First-principles data

With r²SCANh, we obtain for CsRbAgF6 [I-4m2] a maximum local magnetic moment of 0.39 Bohr magnetons, a magnetisation μ_0M of 0.00 T and a min(E_non-FM) − E_FM of -1 meV per magnetic atom.
Calculations on Gd3AgO5 [R3m] with r²SCAN+rVV10 yield a maximum local magnetic moment of 6.85 Bohr magnetons, a magnetisation μ_0M of 0.00 T and a min(E_non-FM) − E_FM of -4 meV per magnetic atom.
Calculations on ThTaB4 [Cmmm] with r2SCAN meta-GGA yield a theoretical density of 10.77 g/cm3, an energy relative to the most stable decomposition products of 41 meV/atom, an E_coh per atom of 7.10 eV atom⁻¹ and an electronic density of states at the Fermi level N(E_F) of 0.21 per eV per atom.
Calculations on TaO2Br2 [P-1] with r²SCAN+rVV10 yield a net spin moment of 0.00 Bohr magnetons per atom.
With r²SCAN+D4, we obtain for P4S16 [P-1] an energy relative to the most stable decomposition products of 42 meV/atom.
With HSE06 hybrid DFT, we obtain for Zr3N3SCl [R-3m] a theoretical band gap of 1.73 eV.
With r2SCAN meta-GGA, we obtain for BaLa2Sb4 [R-3m] a net spin moment of 0.00 Bohr magnetons per atom.
Calculations on Co2Ni2Be3P [P-4m2] with r2SCAN meta-GGA yield a volume per atom of 9.1 Å^3/atom.
With r²SCAN+rVV10, we obtain for Cs2Ag3F6 [C2/m] (remark: the magnetic order is undecided) a net spin moment of 0.09 Bohr magnetons per atom.
With G0W0@r²SCAN (with r²SCAN's spin-orbit coupling added), we obtain for RbF·H2O [Pnma] a theoretical minimum direct band gap (G0W0+SOC) of 10.00 eV and a theoretical E_g,dir − E_g (G0W0+SOC) of 0.02 eV.
With HSEsol, we obtain for CsSnBrCl2 [P4/mbm] a ΔH_f of -1.45 eV atom⁻¹.
With r2SCAN meta-GGA, we obtain for PaTaN3 [Pnma] a volume per atom of 12.5 Å^3/atom.